Simulation summary

Within MACE-MPA-0+D3(BJ) (machine-learned potential), Mg5BeNiO8 [Immm, orthorhombic] is found to have an arithmetic mean of the Voigt and Reuss shear moduli of 84.00 GPa, a Young's modulus E in the Hill approximation of 210.7 GPa, a maximum phonon frequency at Γ (simulation cell) of 607.0 1/cm, an isotropic Poisson ratio (VRH) of 0.254, a longitudinal wave velocity of the polycrystalline aggregate of 8.238 km/s and a speed of sound (shear waves, polycrystal) of 4.731 km/s.
Ni3PdAu3In2 [Cm, monoclinic] was studied in MACE-MPA-0 (machine-learned potential), where its arithmetic mean of the Voigt and Reuss shear moduli equals 31.59 GPa, its Young's modulus E in the Hill approximation equals 87.56 GPa, its maximum phonon frequency at Γ (simulation cell) equals 166.0 1/cm, its mixing energy relative to Pd4Au3In2 and Ni4Au3In2 in the C2/m structure equals 16.81 meV per atom, its isotropic Poisson ratio (VRH) equals 0.386 and its longitudinal wave velocity of the polycrystalline aggregate equals 3.634 km/s.
Within PET-OMAD-S (machine-learned potential), Y5PdCu4 [P4/mmm] is found to have an arithmetic mean of the Voigt and Reuss shear moduli of 33.29 GPa, a Young's modulus E in the Hill approximation of 87.09 GPa, an elastic constant C11 of 115.6 GPa, an elastic constant C12 of 55.98 GPa, an elastic constant C13 of 55.59 GPa and an elastic constant C33 of 115.1 GPa.
Ba2H2BrCl3 [Pm, monoclinic] was studied in r²SCAN, where its arithmetic mean of the Voigt and Reuss shear moduli equals 9.62 GPa, its Young's modulus E in the Hill approximation equals 26.15 GPa, its mixing energy relative to BaHBr2 and BaHCl2 in the P2/m structure equals 7.171 meV per atom, its isotropic Poisson ratio (VRH) equals 0.360, its longitudinal wave velocity of the polycrystalline aggregate equals 3.449 km/s and its speed of sound (shear waves, polycrystal) equals 1.614 km/s.
Cs2K4IBr5 [Cmmm, orthorhombic] was studied in PET-OMat-S (machine-learned potential), where its arithmetic mean of the Voigt and Reuss shear moduli equals 5.66 GPa, its Young's modulus E in the Hill approximation equals 14.50 GPa, its maximum phonon frequency at Γ (simulation cell) equals 118.1 1/cm, its mixing energy relative to CsK2Br3 and CsK2I3 in the I4/mmm structure equals 16.24 meV per atom, its isotropic Poisson ratio (VRH) equals 0.281 and its longitudinal wave velocity of the polycrystalline aggregate equals 2.522 km/s.
Within MACE-MPA-0 (machine-learned potential), CuCd2AlSe4 [I-4, tetragonal] is found to have an arithmetic mean of the Voigt and Reuss shear moduli of 17.10 GPa, a Young's modulus E in the Hill approximation of 46.00 GPa, an elastic constant C11 of 64.67 GPa, an elastic constant C12 of 43.98 GPa, an elastic constant C13 of 42.78 GPa and an elastic constant C33 of 57.85 GPa.
Within SevenNet-l3i5 (machine-learned potential), Ba3MgAg2 [P4/mmm, tetragonal] is found to have an arithmetic mean of the Voigt and Reuss shear moduli of 10.42 GPa, a Young's modulus E in the Hill approximation of 26.73 GPa, an elastic constant C11 of 37.66 GPa, an elastic constant C12 of 11.31 GPa, an elastic constant C13 of 14.06 GPa and an elastic constant C33 of 30.31 GPa.
Within MACE-MPA-0+D3(BJ) (machine-learned potential), NbOBrI2 [C2, monoclinic] is found to have an arithmetic mean of the Voigt and Reuss shear moduli of 12.14 GPa, a Young's modulus E in the Hill approximation of 29.61 GPa and an isotropic Poisson ratio (VRH) of 0.219.
ScIn2AlN4 [Pm, monoclinic] was studied in PET-MAD-S 1.6 (machine-learned potential), where its arithmetic mean of the Voigt and Reuss shear moduli equals 63.10 GPa, its Young's modulus E in the Hill approximation equals 166.3 GPa, its isotropic Poisson ratio (VRH) equals 0.318, its longitudinal wave velocity of the polycrystalline aggregate equals 6.646 km/s, its speed of sound (shear waves, polycrystal) equals 3.435 km/s and its Debye characteristic temperature from elastic data equals 476.4 K.
Li4Mg4Bi3As [P-43m, cubic] was studied in PET-OMAD-S (machine-learned potential), where its arithmetic mean of the Voigt and Reuss shear moduli equals 24.02 GPa, its Young's modulus E in the Hill approximation equals 58.66 GPa, its maximum phonon frequency at Γ (simulation cell) equals 340.3 1/cm, its mixing energy relative to LiMgAs and LiMgBi in the F-43m structure equals 16.78 meV per atom, its isotropic Poisson ratio (VRH) equals 0.221 and its longitudinal wave velocity of the polycrystalline aggregate equals 3.749 km/s.
Ti2Ru3Ni2Al3 [C2/m, monoclinic] was studied in MACE-MPA-0 (machine-learned potential), where its arithmetic mean of the Voigt and Reuss shear moduli equals 82.82 GPa, its Young's modulus E in the Hill approximation equals 216.9 GPa, its isotropic Poisson ratio (VRH) equals 0.309, its longitudinal wave velocity of the polycrystalline aggregate equals 6.390 km/s, its speed of sound (shear waves, polycrystal) equals 3.358 km/s and its Debye characteristic temperature from elastic data equals 469.5 K.
Within GGA-PBEsol, Ge3SeTe2 [P3m1, trigonal] is found to have an arithmetic mean of the Voigt and Reuss shear moduli of 33.57 GPa, a Young's modulus E in the Hill approximation of 81.53 GPa, an elastic constant C11 of 111.7 GPa, an elastic constant C12 of 22.65 GPa and an elastic constant C13 of 28.78 GPa.
SrPbCu4O6 [C2/m] was studied in MACE-MPA-0 (machine-learned potential), where its arithmetic mean of the Voigt and Reuss shear moduli equals 33.20 GPa, its Young's modulus E in the Hill approximation equals 87.71 GPa, its maximum phonon frequency at Γ (simulation cell) equals 522.2 1/cm, its isotropic Poisson ratio (VRH) equals 0.321, its longitudinal wave velocity of the polycrystalline aggregate equals 4.426 km/s and its speed of sound (shear waves, polycrystal) equals 2.273 km/s.
Mg2MnCoNi4N2 [I4/mmm, tetragonal] was studied in SevenNet-0 (machine-learned potential) (remark: not the ground state), where its arithmetic mean of the Voigt and Reuss shear moduli equals 24.38 GPa, its Young's modulus E in the Hill approximation equals 69.14 GPa, its maximum phonon frequency at Γ (simulation cell) equals 575.5 1/cm, its mixing energy relative to MgCoNi2N and MgMnNi2N in the P4/mmm structure equals 7.067 meV per atom, its isotropic Poisson ratio (VRH) equals 0.418 and its longitudinal wave velocity of the polycrystalline aggregate equals 5.282 km/s.
ZnS [C222, orthorhombic] was studied in rVV10, where its arithmetic mean of the Voigt and Reuss shear moduli equals 38.55 GPa, its Young's modulus E in the Hill approximation equals 98.96 GPa and its isotropic Poisson ratio (VRH) equals 0.284. In the lab, ZnS (F-43m) shows a Young's modulus of 74.5 GPa (Cleartran grade). In the lab, ZnS (sphalerite, F-43m) shows a shear modulus of 32.3 GPa (isotropic polycrystal average) and a Poisson's ratio of 0.29 (CVD material).
Within PET-OMat-S (machine-learned potential), HfZr2PdNiCuAl3 [Pm, monoclinic] is found to have an arithmetic mean of the Voigt and Reuss shear moduli of 53.08 GPa, a Young's modulus E in the Hill approximation of 139.5 GPa, a maximum phonon frequency at Γ (simulation cell) of 329.6 1/cm, a mixing energy relative to Zr3PdNiCuAl3 and Hf3PdNiCuAl3 in the P-6 structure of -2.079 meV per atom, an isotropic Poisson ratio (VRH) of 0.314 and a longitudinal wave velocity of the polycrystalline aggregate of 5.154 km/s.
PtNi2Si4 [R-3m, rhombohedral] was studied in PET-OMat-S (machine-learned potential), where its arithmetic mean of the Voigt and Reuss shear moduli equals 58.87 GPa, its Young's modulus E in the Hill approximation equals 157.3 GPa, its elastic constant C11 equals 226.6 GPa, its elastic constant C12 equals 157.0 GPa, its elastic constant C13 equals 81.95 GPa and its elastic constant C33 equals 349.8 GPa.
Within PET-OMat-S (machine-learned potential), Pb4SSe2Te [R3m, rhombohedral] is found to have an arithmetic mean of the Voigt and Reuss shear moduli of 21.78 GPa, a Young's modulus E in the Hill approximation of 55.85 GPa, an elastic constant C11 of 70.64 GPa, an elastic constant C12 of 24.37 GPa, an elastic constant C13 of 33.99 GPa and an elastic constant C33 of 58.46 GPa.
Within MACE-MPA-0 (machine-learned potential), IrZn2Ge [P6_3/mmc, hexagonal] is found to have an arithmetic mean of the Voigt and Reuss shear moduli of 38.11 GPa, a Young's modulus E in the Hill approximation of 104.8 GPa, an elastic constant C11 of 206.4 GPa, an elastic constant C12 of 155.3 GPa, an elastic constant C13 of 82.04 GPa and an elastic constant C33 of 213.1 GPa.
Ga3NPAs [Imm2, orthorhombic] was studied in PET-OMAD-S+D3(BJ) (machine-learned potential), where its arithmetic mean of the Voigt and Reuss shear moduli equals 48.78 GPa, its Young's modulus E in the Hill approximation equals 126.2 GPa, its isotropic Poisson ratio (VRH) equals 0.294, its Vickers hardness H_V from an empirical formula equals 7.365 GPa, its longitudinal wave velocity of the polycrystalline aggregate equals 5.598 km/s and its speed of sound (shear waves, polycrystal) equals 3.026 km/s.
Within PET-OMat-S+D3(BJ) (machine-learned potential), CdSiSbAs [I2_12_12_1, orthorhombic] is found to have an arithmetic mean of the Voigt and Reuss shear moduli of 25.22 GPa, a Young's modulus E in the Hill approximation of 65.63 GPa, a maximum phonon frequency at Γ (simulation cell) of 362.5 1/cm, an isotropic Poisson ratio (VRH) of 0.301, a longitudinal wave velocity of the polycrystalline aggregate of 4.119 km/s and a speed of sound (shear waves, polycrystal) of 2.197 km/s.
Within GGA-PBEsol, Ga7AlP4As4 [R3m] is found to have an arithmetic mean of the Voigt and Reuss shear moduli of 47.10 GPa, a Young's modulus E in the Hill approximation of 117.3 GPa, an elastic constant C11 of 147.8 GPa and an elastic constant C12 of 45.65 GPa.
RbCdInIBr5 [P1, triclinic] was studied in r²SCAN, where its arithmetic mean of the Voigt and Reuss shear moduli equals 4.23 GPa, its Young's modulus E in the Hill approximation equals 11.45 GPa, its isotropic Poisson ratio (VRH) equals 0.352, its longitudinal wave velocity of the polycrystalline aggregate equals 2.142 km/s, its speed of sound (shear waves, polycrystal) equals 1.022 km/s and its Debye characteristic temperature from elastic data equals 101.6 K.
YTi2Co3 [P4/mmm] was studied in MACE-MPA-0 (machine-learned potential), where its arithmetic mean of the Voigt and Reuss shear moduli equals 46.24 GPa, its Young's modulus E in the Hill approximation equals 123.5 GPa, its elastic constant C11 equals 209.1 GPa, its elastic constant C12 equals 91.67 GPa, its elastic constant C13 equals 75.27 GPa and its elastic constant C33 equals 224.3 GPa.
Within PET-OMat-S (machine-learned potential), rock-salt MgSe is found to have an arithmetic mean of the Voigt and Reuss shear moduli of 41.99 GPa, a Young's modulus E in the Hill approximation of 103.0 GPa, an isotropic Poisson ratio (VRH) of 0.227, a longitudinal wave velocity of the polycrystalline aggregate of 5.381 km/s, a speed of sound (shear waves, polycrystal) of 3.198 km/s and a Debye characteristic temperature from elastic data of 382.8 K.
K2PdSe2 [Cmc21] was studied in r²SCAN, where its arithmetic mean of the Voigt and Reuss shear moduli equals 11.92 GPa, its Young's modulus E in the Hill approximation equals 31.67 GPa, its isotropic Poisson ratio (VRH) equals 0.328, its longitudinal wave velocity of the polycrystalline aggregate equals 3.384 km/s, its speed of sound (shear waves, polycrystal) equals 1.711 km/s and its Debye characteristic temperature from elastic data equals 188.2 K.
Within PET-OMAD-S (machine-learned potential), BaIn2Ga [Amm2] (remark: doubtful: the cell is unstable against strain in DFT) is found to have an arithmetic mean of the Voigt and Reuss shear moduli of 10.38 GPa, a Young's modulus E in the Hill approximation of 28.55 GPa, an isotropic Poisson ratio (VRH) of 0.375, a longitudinal wave velocity of the polycrystalline aggregate of 2.802 km/s, a speed of sound (shear waves, polycrystal) of 1.251 km/s and a Debye characteristic temperature from elastic data of 139.5 K.
Within DFT-LDA, CsBrF [I4/mmm] is found to have an arithmetic mean of the Voigt and Reuss shear moduli of 10.52 GPa, a Young's modulus E in the Hill approximation of 28.09 GPa, an isotropic Poisson ratio (VRH) of 0.335, a longitudinal wave velocity of the polycrystalline aggregate of 3.025 km/s, a speed of sound (shear waves, polycrystal) of 1.508 km/s and a Debye characteristic temperature from elastic data of 166.4 K.
Within GGA-PBEsol, Sr2SiO4 [Fddd, orthorhombic] is found to have an arithmetic mean of the Voigt and Reuss shear moduli of 30.78 GPa, a Young's modulus E in the Hill approximation of 82.99 GPa, an isotropic Poisson ratio (VRH) of 0.348, a longitudinal wave velocity of the polycrystalline aggregate of 5.570 km/s and a speed of sound (shear waves, polycrystal) of 2.690 km/s.
Sr2Ca3Zn2 [C2/m] was studied in PET-MAD-S 1.6 (machine-learned potential), where its arithmetic mean of the Voigt and Reuss shear moduli equals 8.91 GPa, its Young's modulus E in the Hill approximation equals 22.99 GPa, its isotropic Poisson ratio (VRH) equals 0.290, its longitudinal wave velocity of the polycrystalline aggregate equals 3.288 km/s, its speed of sound (shear waves, polycrystal) equals 1.789 km/s and its Debye characteristic temperature from elastic data equals 179.4 K.
ZrW2O8 [C2/m, monoclinic] was studied in GGA-PBEsol, where its arithmetic mean of the Voigt and Reuss shear moduli equals 22.63 GPa, its Young's modulus E in the Hill approximation equals 53.14 GPa, its maximum phonon frequency at Γ (simulation cell) equals 1016 1/cm, its median photon energy of the optical transitions equals 6.597 eV, its isotropic Poisson ratio (VRH) equals 0.174 and its longitudinal wave velocity of the polycrystalline aggregate equals 3.315 km/s.
Within EAM (force field), Zr5Ti3Co2Ag6 [I4mm, tetragonal] is found to have an arithmetic mean of the Voigt and Reuss shear moduli of 31.98 GPa, a Young's modulus E in the Hill approximation of 87.86 GPa, a maximum phonon frequency at Γ (simulation cell) of 267.8 1/cm, a mixing energy relative to Ti4CoAg3 and Zr4CoAg3 in the P4/mmm structure of -16.50 meV per atom, an isotropic Poisson ratio (VRH) of 0.374 and a longitudinal wave velocity of the polycrystalline aggregate of 4.521 km/s.